Computed values

ScVGe2Si2 (space group Amm2, #38), (010) facet, 7.3-Å-thick slab; DFT (PBEsol); surface energy σ: 1.62 J m⁻²
IrCoGeSi (space group P21), (100) surface, 4.7 Å film; DFT (PBE); surface energy σ: 1.15 J m⁻²
SnSiO4 (space group Cmmm, #65), (010) facet, 12.9-Å-thick slab; PW91 (remark: doubtful: it includes the strain energy of another functional's geometry); surface energy σ: 1.10 J m⁻²
Ga2Al3As5 (space group R3m, #160), (11-20) facet, 8.1-Å-thick slab; PET-MAD-S 1.6+D3(BJ) (machine-learned potential); surface energy σ: 0.93 J m⁻²
OsO2 (space group P4_2/mnm, #136), (100) facet, 6.7-Å-thick slab; DFT (PBEsol); surface energy σ: 2.05 J m⁻²
BAl2P2As (space group Imm2, #44), (100) facet, 9.2-Å-thick slab; PBE+D3(BJ) (remark: doubtful: it includes the strain energy of another functional's geometry); surface energy σ: 1.13 J m⁻²
Ga5P4As (space group R3m, #160), (11-20) facet, 3.9-Å-thick slab; DFT (PBEsol); surface energy σ: 0.66 J m⁻²
SrZrAl2Ge2 (space group Imm2, #44), (010) facet, 4.2-Å-thick slab; PET-OMAD-S (machine-learned potential); surface energy σ: 0.86 J m⁻²
PbSiGe2 (space group R3m), (11-20) surface, 8.3 Å film; DFT (PBE) (remark: doubtful: it includes the strain energy of another functional's geometry); surface energy σ: 0.54 J m⁻²
orthorhombic Bi2Se3, (100) facet, 11.7-Å-thick slab; PET-OMAD-S (machine-learned potential); surface energy σ: 0.13 J m⁻²
Ga5P3As2 (space group R3m, #160), (11-20) facet, 5.9-Å-thick slab; r2SCAN+D4 (remark: doubtful: it includes the strain energy of another functional's geometry); surface energy σ: 0.99 J m⁻²
phi-AgIn2, (101) facet, 8.9-Å-thick slab; PW91 (remark: doubtful: it includes the strain energy of another functional's geometry); surface energy σ: 0.50 J m⁻²